half-Heusler LiZnAs (space group F-43m); PBEsol+D3; Poisson's ratio (Voigt–Reuss–Hill average): 0.214; longitudinal sound speed in the polycrystalline material: 4.961 km/s; aggregate shear-wave velocity VS: 2.992 km/s; elastic-constant Debye temperature TD: 386.0 K